Relaxed structures from a DFT study of AlI3 adsorbed on Al-terminated θ-CuAl2(001) precovered with 2.2 hfac per nm²

They can include metastable forms and reference structures, such as a clean host or a free molecule. Learned potentials proposed many of the starting structures, and made any amorphous part.

A slab (Al81C20Cu30F24H4I3O8), relaxed in rev-vdW-DF2 with the first 60 atoms held:
170
Lattice="13.5152 0 0 0 13.5152 0 0 0 30" pbc="T T F"
Al 2.275 0.068 6
Al 5.474 0.428 6
Al 13.447 2.275 6
Al 3.131 2.635 6
Al 7.681 2.771 6
Al 10.88 3.131 6
Al 5.338 4.978 6
Al 8.537 5.338 6
Al 13.087 5.474 6
Al 2.771 5.834 6
Al 10.744 7.681 6
Al 0.428 8.041 6
Al 4.978 8.177 6
Al 8.177 8.537 6
Al 2.635 10.384 6
Al 5.834 10.744 6
Al 10.384 10.88 6
Al 0.068 11.24 6
Al 8.041 13.087 6
Al 11.24 13.447 6
Cu 0 0 7.218
Cu 9.461 1.352 7.218
Cu 5.406 2.703 7.218
Cu 1.352 4.055 7.218
Cu 10.812 5.406 7.218
Cu 6.758 6.758 7.218
Cu 2.703 8.109 7.218
Cu 12.164 9.461 7.218
Cu 8.109 10.812 7.218
Cu 4.055 12.164 7.218
Al 3.987 0.924 8.435
Al 7.186 1.284 8.435
Al 11.736 1.419 8.435
Al 1.419 1.779 8.435
Al 9.393 3.627 8.435
Al 12.591 3.987 8.435
Al 3.627 4.122 8.435
Al 6.826 4.482 8.435
Al 1.284 6.33 8.435
Al 4.482 6.69 8.435
Al 9.033 6.826 8.435
Al 12.232 7.186 8.435
Al 6.69 9.033 8.435
Al 9.889 9.393 8.435
Al 0.924 9.529 8.435
Al 4.122 9.889 8.435
Al 12.096 11.736 8.435
Al 1.779 12.096 8.435
Al 6.33 12.232 8.435
Al 9.529 12.591 8.435
Cu 0 0 9.653
Cu 9.461 1.352 9.653
Cu 5.406 2.703 9.653
Cu 1.352 4.055 9.653
Cu 10.812 5.406 9.653
Cu 6.758 6.758 9.653
Cu 2.703 8.109 9.653
Cu 12.164 9.461 9.653
Cu 8.109 10.812 9.653
Cu 4.055 12.164 9.653
Al 5.58 0.41 10.698
Al 2.275 0.095 10.832
Al 7.659 2.774 10.848
Al 10.884 3.122 10.825
Al 5.282 5.002 10.766
Al 8.511 5.297 10.757
Al 0.425 8.006 10.802
Al 8.29 8.542 10.797
Al 2.615 10.322 10.827
Al 5.788 10.663 10.754
Al 10.4 10.894 10.843
Al 0.062 11.211 10.762
Al 11.225 13.428 10.762
Al 13.457 2.266 10.853
Al 3.126 2.695 10.943
Al 13.091 5.47 10.88
Al 2.745 5.788 10.895
Al 10.833 7.669 10.932
Al 4.92 8.116 10.902
Al 8.08 13.082 10.87
Cu 13.502 0.022 12.149
Cu 9.392 1.381 12.07
Cu 6.782 6.884 12.095
Cu 2.691 8.006 12.118
Cu 12.2 9.447 12.115
Cu 4.022 12.064 12.14
Cu 5.386 2.722 12.152
Cu 1.343 3.983 12.214
Cu 10.809 5.408 12.169
Cu 8.091 10.856 12.154
Al 3.973 0.884 12.887
Al 1.554 11.866 12.92
Al 6.292 12.43 12.949
Al 9.038 6.87 13.013
Al 6.526 9.173 12.963
Al 11.593 1.27 13.149
Al 9.257 3.676 13.137
Al 12.488 3.814 13.091
Al 6.711 4.664 13.058
Al 11.96 11.801 13.121
Al 1.148 6.302 13.188
Al 9.981 9.774 13.273
Al 9.386 12.754 13.342
Al 7.245 1.757 13.399
Al 3.662 4.229 13.38
Al 4.583 6.736 13.408
Al 0.871 9.243 13.357
Al 3.575 9.968 13.415
Al 12.142 7.232 13.466
Al 1.101 1.786 13.555
O 9.682 8.214 14.207
O 5.116 9.351 14.227
O 6.936 0.146 14.283
O 2.777 1.016 14.301
O 10.877 10.733 14.626
O 8.268 2.62 14.727
O 2.381 9.629 14.837
O 3.236 3.655 14.975
C 4.966 8.094 15.022
F 7.318 8.469 15.047
C 8.124 13.121 15.018
C 10.792 7.751 15.079
F 6.664 11.245 15.209
F 9.333 5.864 15.269
C 3.255 0.82 15.602
F 4.147 12.098 15.589
F 1.984 12.36 15.687
C 8.835 1.916 15.752
C 6.267 7.959 15.806
C 11.337 10.127 15.761
C 8.785 0.585 15.9
C 2.769 8.913 15.934
C 7.566 12.016 15.902
F 10.586 3.455 16.042
C 10.133 6.736 16.002
C 3.888 8.184 16.023
C 11.329 8.803 15.97
F 5.815 3.919 16.124
I 0.763 5.703 16.069
F 6.574 6.684 16.093
C 3.164 12.916 16.086
I 0.109 1.731 16.215
F 13.045 11.686 16.212
C 3.524 3.227 16.257
C 3.678 1.782 16.437
F 8.522 11.186 16.363
C 9.584 2.796 16.712
F 11.023 6.01 16.687
F 0.553 8.923 16.727
C 11.916 11.114 16.738
H 9.298 0.161 16.764
C 4.676 4 16.881
F 9.291 7.298 16.904
H 11.746 8.443 16.911
F 4.376 5.323 16.986
H 4.051 7.646 16.956
F 6.315 8.657 16.961
F 11.065 12.149 16.977
F 6.885 12.482 16.98
C 1.854 9.078 17.115
Al 1.721 3.59 17.222
F 8.792 3.748 17.256
H 4.016 1.457 17.423
F 3.237 12.825 17.424
F 10.161 2.108 17.716
F 1.947 10.316 17.655
F 12.234 10.57 17.921
F 4.99 3.556 18.117
F 2.099 8.19 18.1
I 1.499 3.597 19.705

A slab (Al81C20Cu30F24H4I3O8), relaxed in rev-vdW-DF2 with the first 60 atoms held:
170
Lattice="13.5152 0 0 0 13.5152 0 0 0 30" pbc="T T F"
Al 2.275 0.068 6
Al 5.474 0.428 6
Al 13.447 2.275 6
Al 3.131 2.635 6
Al 7.681 2.771 6
Al 10.88 3.131 6
Al 5.338 4.978 6
Al 8.537 5.338 6
Al 13.087 5.474 6
Al 2.771 5.834 6
Al 10.744 7.681 6
Al 0.428 8.041 6
Al 4.978 8.177 6
Al 8.177 8.537 6
Al 2.635 10.384 6
Al 5.834 10.744 6
Al 10.384 10.88 6
Al 0.068 11.24 6
Al 8.041 13.087 6
Al 11.24 13.447 6
Cu 0 0 7.218
Cu 9.461 1.352 7.218
Cu 5.406 2.703 7.218
Cu 1.352 4.055 7.218
Cu 10.812 5.406 7.218
Cu 6.758 6.758 7.218
Cu 2.703 8.109 7.218
Cu 12.164 9.461 7.218
Cu 8.109 10.812 7.218
Cu 4.055 12.164 7.218
Al 3.987 0.924 8.435
Al 7.186 1.284 8.435
Al 11.736 1.419 8.435
Al 1.419 1.779 8.435
Al 9.393 3.627 8.435
Al 12.591 3.987 8.435
Al 3.627 4.122 8.435
Al 6.826 4.482 8.435
Al 1.284 6.33 8.435
Al 4.482 6.69 8.435
Al 9.033 6.826 8.435
Al 12.232 7.186 8.435
Al 6.69 9.033 8.435
Al 9.889 9.393 8.435
Al 0.924 9.529 8.435
Al 4.122 9.889 8.435
Al 12.096 11.736 8.435
Al 1.779 12.096 8.435
Al 6.33 12.232 8.435
Al 9.529 12.591 8.435
Cu 0 0 9.653
Cu 9.461 1.352 9.653
Cu 5.406 2.703 9.653
Cu 1.352 4.055 9.653
Cu 10.812 5.406 9.653
Cu 6.758 6.758 9.653
Cu 2.703 8.109 9.653
Cu 12.164 9.461 9.653
Cu 8.109 10.812 9.653
Cu 4.055 12.164 9.653
Al 11.229 13.441 10.744
Al 2.304 0.115 10.845
Al 13.419 2.297 10.81
Al 5.277 4.978 10.79
Al 8.516 5.241 10.788
Al 13.091 5.51 10.826
Al 0.442 8.029 10.788
Al 8.296 8.513 10.754
Al 5.794 10.661 10.771
Al 10.417 10.888 10.822
Al 0.101 11.223 10.794
Al 7.941 13.112 10.826
Al 5.402 0.433 10.942
Al 3.144 2.67 10.893
Al 7.622 2.725 10.902
Al 10.837 3.148 10.872
Al 2.777 5.84 10.905
Al 10.832 7.663 10.889
Al 4.943 8.092 10.915
Al 2.671 10.348 10.899
Cu 13.493 0.016 12.095
Cu 1.36 4.084 12.078
Cu 6.815 6.758 12.118
Cu 12.174 9.445 12.064
Cu 8.142 10.805 12.13
Cu 9.376 1.45 12.152
Cu 5.388 2.687 12.177
Cu 10.82 5.412 12.161
Cu 2.724 8.098 12.187
Cu 4.04 12.121 12.181
Al 9.637 12.705 12.94
Al 9.095 6.97 12.963
Al 6.62 9.067 12.955
Al 11.723 1.4 13.069
Al 12.668 3.935 13.075
Al 6.743 4.555 13.091
Al 1.163 6.381 13.132
Al 0.858 9.503 13.115
Al 1.653 12.068 13.061
Al 1.398 1.814 13.158
Al 12.144 11.714 13.216
Al 6.29 12.035 13.163
Al 3.566 4.077 13.325
Al 10.048 9.833 13.315
Al 3.963 0.895 13.382
Al 4.56 6.689 13.394
Al 12.131 7.249 13.39
Al 7.236 1.6 13.517
Al 9.79 3.616 13.485
Al 3.721 10.075 13.552
O 6.663 0.041 14.189
O 8.105 3.983 14.249
O 9.743 8.259 14.218
O 5.271 9.266 14.236
O 11.029 10.735 14.65
O 10.62 3.172 15.035
C 5.02 8.013 15.011
O 4.019 0.606 15.126
C 7.637 2.846 15.098
C 10.867 7.748 15.06
O 2.862 10.119 15.134
C 6.614 12.428 15.134
F 8.996 12.764 15.126
F 7.398 8.134 15.162
F 5.75 4.287 15.251
F 9.327 5.933 15.27
I 0.725 5.747 15.749
I 0.782 1.883 15.805
Al 2.65 3.792 15.771
C 11.457 10.097 15.788
C 7.923 12.204 15.849
C 6.251 7.882 15.895
C 3.877 8.104 15.943
C 9.954 2.561 16.031
C 6.544 3.397 15.987
C 10.211 6.718 15.979
C 11.427 8.773 15.968
C 2.979 9.1 16.001
F 8.206 10.895 16.011
C 4.383 13.206 16.033
C 8.637 2.328 16.053
C 5.499 12.448 16.066
F 12.875 11.903 16.329
F 5.752 2.419 16.448
F 6.374 6.66 16.431
F 0.675 9.042 16.427
F 11.099 5.9 16.564
H 3.83 7.307 16.69
F 2.175 12.684 16.737
F 11.534 0.969 16.793
C 11.913 11.071 16.841
H 8.22 1.783 16.9
H 11.822 8.395 16.912
F 6.287 8.78 16.908
H 5.592 11.75 16.9
F 6.979 4.113 17.038
F 9.469 7.276 16.967
C 1.901 9.1 17.054
F 8.018 12.775 17.07
C 10.811 2.067 17.171
F 10.882 11.861 17.232
C 3.4 13.081 17.177
F 11.691 3.012 17.577
F 3.225 0.763 17.802
F 1.896 10.213 17.805
F 1.973 8.043 17.89
F 12.409 10.478 17.936
I 3.456 4.299 18.121
F 3.797 12.2 18.121
F 10.081 1.696 18.244

A slab (Al81C20Cu30F24H4I3O8), relaxed in rev-vdW-DF2 with the first 60 atoms held:
170
Lattice="13.5152 0 0 0 13.5152 0 0 0 30" pbc="T T F"
Al 2.275 0.068 6
Al 5.474 0.428 6
Al 13.447 2.275 6
Al 3.131 2.635 6
Al 7.681 2.771 6
Al 10.88 3.131 6
Al 5.338 4.978 6
Al 8.537 5.338 6
Al 13.087 5.474 6
Al 2.771 5.834 6
Al 10.744 7.681 6
Al 0.428 8.041 6
Al 4.978 8.177 6
Al 8.177 8.537 6
Al 2.635 10.384 6
Al 5.834 10.744 6
Al 10.384 10.88 6
Al 0.068 11.24 6
Al 8.041 13.087 6
Al 11.24 13.447 6
Cu 0 0 7.218
Cu 9.461 1.352 7.218
Cu 5.406 2.703 7.218
Cu 1.352 4.055 7.218
Cu 10.812 5.406 7.218
Cu 6.758 6.758 7.218
Cu 2.703 8.109 7.218
Cu 12.164 9.461 7.218
Cu 8.109 10.812 7.218
Cu 4.055 12.164 7.218
Al 3.987 0.924 8.435
Al 7.186 1.284 8.435
Al 11.736 1.419 8.435
Al 1.419 1.779 8.435
Al 9.393 3.627 8.435
Al 12.591 3.987 8.435
Al 3.627 4.122 8.435
Al 6.826 4.482 8.435
Al 1.284 6.33 8.435
Al 4.482 6.69 8.435
Al 9.033 6.826 8.435
Al 12.232 7.186 8.435
Al 6.69 9.033 8.435
Al 9.889 9.393 8.435
Al 0.924 9.529 8.435
Al 4.122 9.889 8.435
Al 12.096 11.736 8.435
Al 1.779 12.096 8.435
Al 6.33 12.232 8.435
Al 9.529 12.591 8.435
Cu 0 0 9.653
Cu 9.461 1.352 9.653
Cu 5.406 2.703 9.653
Cu 1.352 4.055 9.653
Cu 10.812 5.406 9.653
Cu 6.758 6.758 9.653
Cu 2.703 8.109 9.653
Cu 12.164 9.461 9.653
Cu 8.109 10.812 9.653
Cu 4.055 12.164 9.653
Al 5.549 0.434 10.722
Al 13.1 5.552 10.733
Al 13.413 2.287 10.833
Al 7.687 2.805 10.793
Al 5.355 4.989 10.803
Al 10.721 7.707 10.832
Al 8.184 8.533 10.765
Al 2.677 10.386 10.828
Al 5.831 10.694 10.849
Al 0.12 11.202 10.802
Al 11.255 13.388 10.826
Al 2.26 0.019 10.935
Al 3.108 2.612 10.879
Al 10.838 3.18 10.856
Al 8.511 5.342 10.909
Al 2.813 5.857 10.905
Al 0.457 8.096 10.912
Al 4.966 8.126 10.94
Al 10.374 10.838 10.925
Al 8.121 13.092 10.854
Cu 9.588 1.327 12.137
Cu 10.714 5.435 12.116
Cu 6.755 6.78 12.146
Cu 2.726 8.167 12.051
Cu 12.166 9.477 12.149
Cu 8.13 10.886 12.144
Cu 4.08 12.138 12.141
Cu 0.014 13.454 12.104
Cu 5.328 2.78 12.155
Cu 1.401 4.1 12.152
Al 6.387 12.583 12.957
Al 4.055 0.898 13.087
Al 11.92 1.606 13.114
Al 12.269 7.166 13.084
Al 12.125 11.753 13.116
Al 7.297 1.696 13.227
Al 12.659 4.339 13.153
Al 9.025 6.904 13.23
Al 7.001 9.029 13.174
Al 1.195 1.92 13.251
Al 1.305 6.38 13.26
Al 3.528 4.157 13.413
Al 6.121 4.793 13.449
Al 9.936 9.444 13.439
Al 0.904 9.498 13.36
Al 3.857 9.984 13.367
Al 1.823 12.075 13.413
Al 9.926 3.453 13.548
Al 9.153 12.852 13.484
Al 4.359 6.865 13.593
O 2.549 1.136 14.23
O 8.189 3.099 14.153
O 5.516 9.445 14.159
O 10.645 12.041 14.248
O 13.347 1.793 14.551
O 2.534 6.934 14.657
C 7.428 4.105 14.905
C 4.889 8.345 14.964
C 10.326 10.805 15.019
O 8.168 12.908 15.002
C 2.158 13.452 15.02
O 10.442 4.149 15.156
F 12.696 10.935 15.171
C 2.455 8.112 15.273
F 4.523 13.41 15.288
C 1.125 8.688 15.408
C 3.581 8.92 15.387
C 8.3 5.18 15.466
F 6.127 2.23 15.611
C 13.458 0.982 15.653
C 9.643 5.052 15.687
F 7.144 8.196 15.72
F 0.183 7.757 15.779
C 0.956 0.132 15.864
C 11.531 10.596 15.913
C 9.165 10.938 15.927
C 8.262 11.933 15.925
F 11.118 0.955 15.994
I 2.617 3.84 16.038
H 7.776 5.956 16.02
C 3.326 13.214 15.966
C 6.832 3.325 16.079
C 5.818 8.051 16.129
H 3.553 9.72 16.132
F 11.553 6.373 16.181
F 11.654 9.332 16.317
F 1.107 9.698 16.34
F 5.993 11.511 16.412
F 3.313 11.956 16.445
F 5.684 6.773 16.55
C 12.326 1.204 16.621
C 10.344 5.996 16.657
H 9.104 10.182 16.713
F 5.989 4.075 16.798
H 0.919 13.044 16.775
F 7.774 2.827 16.908
F 9.626 7.125 16.889
F 3.38 0.53 17.023
F 12.28 2.485 17.032
F 11.595 11.388 16.993
C 7.162 11.975 16.958
F 5.676 8.845 17.2
F 6.925 13.232 17.384
F 2.979 7.019 17.605
F 12.397 0.41 17.698
F 10.533 5.379 17.839
F 7.427 11.205 18.032
Al 2.656 5.534 18.315
I 0.292 5.226 19.042
I 4.44 4.652 19.813

A slab (Al81C20Cu30F24H4I3O8), relaxed in rev-vdW-DF2 with the first 60 atoms held:
170
Lattice="13.5152 0 0 0 13.5152 0 0 0 30" pbc="T T F"
Al 2.275 0.068 6
Al 5.474 0.428 6
Al 13.447 2.275 6
Al 3.131 2.635 6
Al 7.681 2.771 6
Al 10.88 3.131 6
Al 5.338 4.978 6
Al 8.537 5.338 6
Al 13.087 5.474 6
Al 2.771 5.834 6
Al 10.744 7.681 6
Al 0.428 8.041 6
Al 4.978 8.177 6
Al 8.177 8.537 6
Al 2.635 10.384 6
Al 5.834 10.744 6
Al 10.384 10.88 6
Al 0.068 11.24 6
Al 8.041 13.087 6
Al 11.24 13.447 6
Cu 0 0 7.218
Cu 9.461 1.352 7.218
Cu 5.406 2.703 7.218
Cu 1.352 4.055 7.218
Cu 10.812 5.406 7.218
Cu 6.758 6.758 7.218
Cu 2.703 8.109 7.218
Cu 12.164 9.461 7.218
Cu 8.109 10.812 7.218
Cu 4.055 12.164 7.218
Al 3.987 0.924 8.435
Al 7.186 1.284 8.435
Al 11.736 1.42 8.435
Al 1.42 1.779 8.435
Al 9.393 3.627 8.435
Al 12.592 3.987 8.435
Al 3.627 4.122 8.435
Al 6.826 4.482 8.435
Al 1.284 6.33 8.435
Al 4.482 6.69 8.435
Al 9.033 6.826 8.435
Al 12.232 7.186 8.435
Al 6.69 9.033 8.435
Al 9.888 9.393 8.435
Al 0.924 9.529 8.435
Al 4.122 9.888 8.435
Al 12.096 11.736 8.435
Al 1.779 12.096 8.435
Al 6.33 12.232 8.435
Al 9.529 12.592 8.435
Cu 0 0 9.653
Cu 9.461 1.352 9.653
Cu 5.406 2.703 9.653
Cu 1.352 4.055 9.653
Cu 10.812 5.406 9.653
Cu 6.758 6.758 9.653
Cu 2.703 8.109 9.653
Cu 12.164 9.461 9.653
Cu 8.109 10.812 9.653
Cu 4.055 12.164 9.653
Al 2.844 5.831 10.711
Al 8.243 8.527 10.729
Al 2.307 0.085 10.803
Al 5.484 0.443 10.786
Al 13.464 2.297 10.809
Al 3.156 2.625 10.82
Al 10.928 3.133 10.766
Al 5.393 5.001 10.848
Al 8.536 5.326 10.835
Al 0.424 7.985 10.841
Al 0.137 11.226 10.756
Al 8.022 13.103 10.848
Al 11.203 13.42 10.84
Al 7.69 2.786 10.874
Al 13.096 5.455 10.921
Al 10.806 7.681 10.857
Al 4.982 8.175 10.899
Al 2.715 10.377 10.879
Al 5.833 10.732 10.871
Al 10.366 10.866 10.92
Cu 13.486 0.042 12.117
Cu 9.476 1.393 12.128
Cu 5.449 2.775 12.1
Cu 1.389 4.056 12.099
Cu 6.778 6.759 12.148
Cu 2.73 8.156 12.138
Cu 8.107 10.825 12.107
Cu 10.87 5.454 12.155
Cu 12.156 9.463 12.167
Cu 4.097 12.146 12.197
Al 11.826 1.648 13.005
Al 9.455 3.721 13.046
Al 3.679 4.336 12.985
Al 9.096 7.087 12.974
Al 0.938 9.683 13.022
Al 12.063 11.801 13.041
Al 1.607 1.747 13.054
Al 1.48 6.317 13.082
Al 6.744 9.074 13.071
Al 1.733 12.205 13.098
Al 6.382 12.478 13.143
Al 4.165 0.951 13.183
Al 7.212 1.526 13.348
Al 9.201 12.777 13.296
Al 12.713 4.072 13.379
Al 6.515 4.653 13.434
Al 4.526 6.853 13.379
Al 12.064 7.334 13.433
Al 9.917 9.567 13.456
Al 3.769 10.077 13.51
O 8.049 3.96 14.278
O 0.065 6.545 14.289
O 5.309 9.329 14.29
O 10.626 12.122 14.278
O 7.86 12.58 14.626
O 5.424 4.547 14.904
C 7.774 2.694 15.027
C 13.199 5.304 15.018
O 11.102 7.448 14.963
C 5.021 8.067 15.042
O 2.737 10.023 15.012
C 10.313 10.901 15.09
F 10.162 2.863 15.175
F 7.406 8.125 15.231
F 2.064 5.226 15.301
F 12.696 10.882 15.275
C 8.044 11.81 15.742
C 9.028 2.41 15.849
C 5.638 3.675 15.907
C 0.863 4.867 15.88
C 12.047 5.475 15.926
C 11.149 6.473 15.886
C 6.229 7.885 15.947
C 3.846 8.117 15.937
C 2.859 9.027 15.911
C 6.657 2.804 15.982
F 0.863 3.514 16.025
C 11.518 10.794 16.014
C 9.121 11.04 15.96
F 9.216 1.096 16.083
F 8.878 5.93 16.215
F 0.557 8.575 16.214
F 5.716 11.639 16.154
I 2.187 13.227 16.431
F 3.428 3.058 16.491
F 6.311 6.661 16.473
H 11.947 4.716 16.704
H 3.815 7.33 16.691
F 11.551 9.661 16.715
C 6.918 11.964 16.729
H 6.689 2.121 16.83
C 9.977 6.467 16.837
C 1.702 8.932 16.876
H 9.142 10.449 16.878
F 11.592 11.824 16.896
F 9.073 3.032 17.046
C 4.564 3.666 16.963
F 6.273 8.769 16.969
F 0.901 5.387 17.123
F 6.792 13.261 17.129
F 9.622 7.712 17.233
F 4.198 4.916 17.338
F 1.44 10.116 17.48
F 1.905 8.015 17.843
F 7.074 11.214 17.828
F 10.2 5.728 17.943
I 12.186 1.595 18.065
F 4.932 2.994 18.072
Al 1.066 1.02 18.235
I 2.342 1.59 20.259

A slab (Al80C20Cu30F24H4O8), relaxed in rev-vdW-DF2 with the first 60 atoms held:
166
Lattice="13.5152 0 0 0 13.5152 0 0 0 30" pbc="T T F"
Al 2.275 0.068 6
Al 5.474 0.428 6
Al 13.447 2.275 6
Al 3.131 2.635 6
Al 7.681 2.771 6
Al 10.88 3.131 6
Al 5.338 4.978 6
Al 8.537 5.338 6
Al 13.087 5.474 6
Al 2.771 5.834 6
Al 10.744 7.681 6
Al 0.428 8.041 6
Al 4.978 8.177 6
Al 8.177 8.537 6
Al 2.635 10.384 6
Al 5.834 10.744 6
Al 10.384 10.88 6
Al 0.068 11.24 6
Al 8.041 13.087 6
Al 11.24 13.447 6
Cu 0 0 7.218
Cu 9.461 1.352 7.218
Cu 5.406 2.703 7.218
Cu 1.352 4.055 7.218
Cu 10.812 5.406 7.218
Cu 6.758 6.758 7.218
Cu 2.703 8.109 7.218
Cu 12.164 9.461 7.218
Cu 8.109 10.812 7.218
Cu 4.055 12.164 7.218
Al 3.987 0.924 8.435
Al 7.186 1.284 8.435
Al 11.736 1.419 8.435
Al 1.419 1.779 8.435
Al 9.393 3.627 8.435
Al 12.591 3.987 8.435
Al 3.627 4.122 8.435
Al 6.826 4.482 8.435
Al 1.284 6.33 8.435
Al 4.482 6.69 8.435
Al 9.033 6.826 8.435
Al 12.232 7.186 8.435
Al 6.69 9.033 8.435
Al 9.889 9.393 8.435
Al 0.924 9.529 8.435
Al 4.122 9.889 8.435
Al 12.096 11.736 8.435
Al 1.779 12.096 8.435
Al 6.33 12.232 8.435
Al 9.529 12.591 8.435
Cu 0 0 9.653
Cu 9.461 1.352 9.653
Cu 5.406 2.703 9.653
Cu 1.352 4.055 9.653
Cu 10.812 5.406 9.653
Cu 6.758 6.758 9.653
Cu 2.703 8.109 9.653
Cu 12.164 9.461 9.653
Cu 8.109 10.812 9.653
Cu 4.055 12.164 9.653
Al 5.583 0.412 10.724
Al 13.416 2.303 10.744
Al 8.514 5.276 10.716
Al 0.081 11.19 10.744
Al 11.205 13.418 10.738
Al 10.87 3.137 10.846
Al 5.317 4.988 10.791
Al 13.104 5.502 10.82
Al 2.799 5.816 10.846
Al 0.412 8.043 10.82
Al 8.271 8.516 10.818
Al 2.642 10.335 10.832
Al 5.776 10.672 10.75
Al 10.357 10.874 10.833
Al 2.285 0.104 10.852
Al 7.688 2.74 10.88
Al 4.926 8.121 10.869
Al 8.129 13.07 10.947
Al 3.155 2.691 10.952
Al 10.807 7.657 10.957
Cu 13.498 0.017 12.069
Cu 9.474 1.336 12.11
Cu 6.786 6.867 12.09
Cu 2.69 8.052 12.084
Cu 8.017 10.827 12.144
Cu 5.416 2.692 12.18
Cu 1.416 4.068 12.153
Cu 10.855 5.38 12.157
Cu 12.12 9.469 12.189
Cu 4.008 12.099 12.187
Al 1.529 11.864 12.913
Al 11.876 11.909 12.923
Al 3.928 0.911 12.996
Al 6.801 4.621 13.047
Al 6.434 9.167 12.96
Al 6.292 12.437 12.968
Al 11.727 1.419 13.077
Al 12.64 3.942 13.104
Al 1.152 6.355 13.074
Al 8.966 6.553 13.124
Al 1.113 1.857 13.193
Al 9.345 3.62 13.199
Al 9.796 9.497 13.206
Al 3.694 4.245 13.344
Al 4.581 6.728 13.319
Al 7.33 1.762 13.423
Al 0.841 9.276 13.359
Al 12.157 7.219 13.459
Al 3.465 9.989 13.481
Al 9.358 12.213 13.812
O 9.585 7.935 14.225
O 5.013 9.336 14.242
O 6.947 0.171 14.267
O 2.52 1.222 14.29
O 8.409 2.565 14.768
O 9.808 10.536 14.807
O 2.231 9.457 14.87
C 10.791 7.693 15.042
C 4.927 8.042 14.965
O 3.568 3.796 15.057
F 7.241 8.582 15.117
C 7.96 13.076 15.159
F 6.271 11.403 15.309
F 9.637 5.639 15.423
C 2.648 1.044 15.674
C 10.736 10.139 15.735
F 0.937 12.921 15.655
C 8.907 1.827 15.809
C 6.194 7.977 15.807
C 2.601 8.538 15.819
C 11.193 8.879 15.832
F 2.993 12.196 15.838
C 3.781 7.904 15.87
C 8.697 0.517 16.008
C 10.421 6.599 16.038
C 3.965 3.093 16.096
F 10.823 3.177 16.085
F 6.58 6.719 16.081
C 7.119 12.188 16.069
F 11.357 12.413 16.072
C 2.162 13.256 16.182
F 6.148 3.994 16.255
F 0.419 7.762 16.329
C 3.47 1.844 16.447
F 11.512 5.988 16.535
H 11.929 8.679 16.609
H 3.926 7.188 16.68
C 11.223 11.199 16.699
C 9.758 2.627 16.759
F 7.847 11.363 16.833
H 9.148 0.075 16.897
C 1.565 8.298 16.878
F 6.305 12.899 16.89
C 4.989 3.773 16.96
F 6.122 8.643 16.98
F 9.683 7.034 17.086
F 12.417 10.889 17.233
F 9.078 3.654 17.315
H 3.729 1.467 17.435
F 4.569 5.001 17.383
F 1.194 9.449 17.483
F 2.058 13.23 17.522
F 10.362 11.405 17.728
F 10.268 1.878 17.756
F 1.973 7.437 17.828
F 5.323 3.061 18.055
